Computed values

We ran RPBE//rev-vdW-DF2 on the reaction Ru(CO)4* → Ru(CO)3* + CO* on Ru(0001) precovered with 7.9 O per nm² (1.02 nm² cell) (remark: the clean surface's value is doubtful) and found that its energy of the transition state less that on the clean surface, both relative to the gas is 1.46 eV. We ran rev-vdW-DF2 on the reaction H2* → 2 H* on Mo(110) precovered with 12.5 CO per nm² (1.12 nm² cell) (remark: this method missed its lab check on clean surfaces' barriers; it binds differently on the clean surface) and found that its energy of the transition state less that on the clean surface, both relative to the gas is 1.08 eV. We ran optB88-vdW//rev-vdW-DF2 on the reaction H2* → 2 H* on Rh(111) precovered with 2.5 (Cp) per nm² (1.57 nm² cell) (remark: the same calculation in rev-vdW-DF2 missed its lab check on clean surfaces' barriers; the clean surface's cell may differ in width; the top lies below the separated reactants or products) and found that its energy of the transition state less that on the clean surface, both relative to the gas is 0.20 eV. When the reaction CuCl* + Al* → AlCl* + Cu* on Al-terminated θ-CuAl2(001) precovered with 15.7 Al per nm² (1.46 nm² surface supercell) is calculated with r²SCAN+rVV10//rev-vdW-DF2 (remark: the same calculation in rev-vdW-DF2 missed its lab check on clean surfaces' barriers; the surface itself rearranges; the clean surface's value is doubtful; the barrier may be too low, as DFT didn't follow the whole path; only an estimate, as no saddle converged), the energy of the transition state less that on the clean surface, both relative to the gas is -0.53 eV. We ran r²SCAN+rVV10//rev-vdW-DF2 on the surface reaction HCHO* → HCO* + H* on the (111) face of iridium at an initial methylcyclopentadienyl (MeCp) coverage of 1.9 nm⁻² (1.61 nm² surface supercell) (remark: the same calculation in rev-vdW-DF2 missed its lab check on clean surfaces' barriers; the saddle is mainly another motion than the bond's breaking; the clean surface's cell may differ in width; the clean surface's value is doubtful) and found that its energy of the transition state less that on the clean surface, both relative to the gas is 0.03 eV. We ran RPBE//rev-vdW-DF2 on the reaction Ni(Me-amd)* → Ni* + Me-amd* on Al/Ni-terminated NiAl(110) precovered with 5.3 Al(CH3) per nm² (0.94 nm² cell, Me-amd: N,N'-dimethylacetamidinate) (remark: the saddle has no imaginary mode on a rigid slab) and found that its energy of the transition state less that on the clean surface, both relative to the gas is 1.32 eV. We ran r²SCAN+rVV10//rev-vdW-DF2 on TiBr4* dissociation to TiBr3* + Br* over Ti-precovered (17.6 nm⁻²), Si-terminated C54-TiSi2(111) (1.36 nm² surface supercell) (remark: the same calculation in rev-vdW-DF2 missed its lab check on clean surfaces' barriers; may include the slab's own magnetism; the clean surface's value is doubtful) and found that its energy of the transition state less that on the clean surface, both relative to the gas is -5.42 eV. When Ni(CO)4_ads → Ni(CO)3_ads + CO_ads on the Ni/Si-terminated (111) face of NiSi (areal density of preadsorbed Si = 2.6 nm⁻²) (1.16 nm² surface supercell) is calculated with rev-vdW-DF2 (remark: this method missed its lab check on clean surfaces' barriers; only an estimate, as no saddle converged; it binds differently on the clean surface; the clean surface's value is doubtful), the energy of the transition state less that on the clean surface, both relative to the gas is 1.24 eV. When the reaction SiCl2SiCl3* → SiCl3* + SiCl2* on Si-terminated tetragonal MoSi2(112) precovered with 3.2 CH per nm² (1.24 nm² cell) is calculated with optB88-vdW//rev-vdW-DF2 (remark: the same calculation in rev-vdW-DF2 missed its lab check on clean surfaces' barriers; the barrier may be too high, as the path starts above the reactants' lowest state; the surface itself rearranges; the clean surface's value is doubtful), the energy of the transition state less that on the clean surface, both relative to the gas is 0.03 eV.